DFT results

compound  symmetry  case  method  remark  result
hexagonal Pd6SnSb2  P-62m  (10-10)-oriented surface, 6.4 Å film  HSE06  -  work function 4.48 eV
trigonal Ba3Fe2PbO9  P-3m1  neutral lead on the iron site, 30-atom cell  HISS  -  net spin moment of the cell 12 μB; largest spin moment on one atom 3.861 μB
rock-salt GaN  Fm-3m  ruthenium dopant on a gallium site, 1 in 16  TM  -  net spin moment of the cell 1.062 μB; largest spin moment on one atom 0.737 μB
trigonal InGaAl4As6  P3m1  -  HSE06  -  calculated widest gap near the Fermi level 1.389 eV; calculated gap between filled and empty levels 1.389 eV
monoclinic NaLiRu2O6  C2  -  MACE-MPA-0 (machine-learned potential)  doubtful: it relaxed to a cell whose proportions differ from the given one's by over 8%  highest zone-centre vibration of the computed cell 541.7 cm⁻¹; energy of mixing from LiRuO3 and NaRuO3 in the C2/m structure -4.002 meV/atom
rhombohedral InSbTe2  R3m  -  PBEsol  -  shear modulus (Hill average) 16.57 GPa; Young's modulus (Hill average) 42.82 GPa; elastic constant C11 47.63 GPa; elastic constant C12 21.39 GPa; elastic constant C13 28.00 GPa; elastic constant C33 66.35 GPa
tetragonal Pt3Al  P4/mbm  zinc dopant on an aluminum site, 12.5% Zn  r2SCAN  doubtful: the k-mesh, or the interpolation on it, may be too coarse  density of states within about 0.4 eV of the Fermi level 0.537 states/eV per atom
tetragonal Rb2SrSnTe4  I-42m  -  HSE12s  -  calculated band gap 1.98 eV